Computed values

Heusler TiNi2Al; EAM (force field) (remark: without LO-TO splitting); highest zone-center phonon 261 cm-1